Computed values

tetragonal CoNiCuAl3 (P4mm), (110) surface plane, 6.1 Å thin film; PBEsol (remark: doubtful); maximum site-projected spin moment 0.386 μB